compound, space group, system, method, remark, result
Cr₅W(110) surface, C2/m, 11.0 Å film, vdW-DF-cx, -, DOS within ~0.2 eV of EF 1.020 states/eV per atom
Pt5Zn4Ga, P4/mmm, -, PBEsol, without LO-TO splitting, highest optical phonon frequency at Γ 228 cm⁻¹
Ni4Cu3Zn, I4/mmm, "(100) surface, 4.0 Å film", r²SCAN, -, mean NN distance 2.390 Å; slab thickness d between the centres of the outermost atoms 2.831 Å; minimum distance between any two atoms 2.363 Å
Mn₄TiSc, F4̄3m, "neutral Sc_{Ti}, 24-atom cell", r²SCAN, doubtful, average displacement of first-nearest-neighbor atoms away from the defect site 0.018 Å; largest displacement of a host atom 0.022 Å
VZr₂N₂(110) surface, C2/m, 12.3 Å film, r2SCAN+SOC, -, DOS within ~0.2 eV of EF 0.524 states/eV per atom
Y3IrAg2, P-3m1, -, PBEsol, -, bulk modulus 96 GPa
KAgInCl6, C2, "(100) surface, 3.5 Å film", LDA, doubtful: it includes the strain energy of another functional's geometry, surface energy 0.2 J/m2
Nb₈Ta₃, C2/m, -, PBEsol, -, elastic Debye temperature θD 252.5 K
Fe₃Mn₅Nb₈, Pm3̄m, -, r²SCAN, -, average volume per atom 14 Å3/atom
Ge₇Sb, R3m, -, HSE06, doubtful, formation enthalpy 0.3 eV per atom
nickel(II) orthosilicate, Fd3̄m, "Cl_{O}, 1 in 16", r2SCAN+rVV10, -, net magnetic moment of the simulation cell (spin only) 15 μ_B; largest on-site spin moment 1.659 μ_B
In3AlAs2Sb2, Fmm2, -, r²SCAN, -, lattice parameter along the a axis 8.783 Å; lattice constant b 8.829 Å; c-axis lattice parameter 12.45 Å
Zn₅Sc₄Sr, -, "film with its surfaces parallel to the (110) planes, about 7 Å thick (on the ordered crystal's own axes), with Na for the outermost Sr", HSE06, -, DOS within ~0.2 eV of EF 0.670 states/eV per atom
Zn₂Pd₃O₈, C2/m, -, r²SCAN, -, average volume per atom 11 Å3/atom
SnGa₂MgN₄, Pm, "neutral Oᵢ, 32-atom cell, from the pure elements", r²SCAN, -, E_f 0.5 eV
ordered BaTe₀.₇₅Se₀.₂₅, Im3̄m, -, LDA, -, mh* (harmonic average over directions) 0.209 mₑ
AgCu3Al3, R3m, -, EAM (force field), -, average volume per atom 15 Å3/atom
GaTi₃, Pm3̄m, -, HSE06, doubtful, mean Fermi speed 3.016 10⁵ m/s
orthorhombic As3K2, Fmmm, "substitutional rubidium on the potassium site (8-fold site), 1-in-12 replacement", PBEsol, -, substitution energy E_sub 0.0 eV
AgAuF₆, P312, "O_{F}, 1 in 18", r2SCAN+D3(BJ), -, theoretical largest energy gap near the Fermi level 0.600 eV; theoretical highest occupied to lowest unoccupied eigenvalue gap 0.600 eV
SnHgCa(101̄0) surface, P6₃mc, 16.6 Å film, HSE06, -, theoretical bandgap 0.0 eV
MoVN₂(112̄0) surface, P6̄m2, 8.4 Å film, PET-OMAD-S (machine-learned potential), -, surface energy 2.8 J/m2
In₂K₂AsP, P1̄, -, PET-MAD-S 1.6+D3(BJ) (machine-learned potential), -, average volume per atom 29 Å3/atom
GeSi₁₁, P31m, "Al_{Si} (site 5 of 5), 1 in 66", PBEsol, doubtful, substitution energy E_sub 0.6 eV
BaMg2Ag4Zn, R-3m, "(11-20) surface, 11.5 Å film", PBEsol, -, theoretical bandgap 0.0 eV
In₂Ca₂S₅, P3̄m1, "freestanding sheet, 2 layers", rVV10, -, cleaving energy 0.3 J/m2
RbGeO₆I(112̄0) surface, P312, 5.1 Å film, r²SCAN, -, surface energy 0.8 J/m2
Al₃Pt₄ScLa₂, C222, "Ge_{Al} (4-fold site), 1 in 9", HSE06, -, DOS within ~0.4 eV of EF 0.523 states/eV per atom
InZnHf₂, -, "film with its surfaces parallel to the (110) planes, about 8 Å thick", r²SCAN, -, DOS within ~0.2 eV of EF 0.897 states/eV per atom
Ru₂LaSrSi₂, P4mm, "neutral V_{Si} (site 2 of 2), 24-atom cell", HSE06, -, DOS within ~0.4 eV of EF 0.406 states/eV per atom
orthorhombic CuGeO3, Pmma, -, LDA+U, not the ground state, magnetization M 0.2 Bohr magnetons per atom
HfS₂Cl₂, C2/m, "freestanding sheet, 2 layers", r2SCAN+D3(BJ), -, CBM depth below vacuum 4.2 eV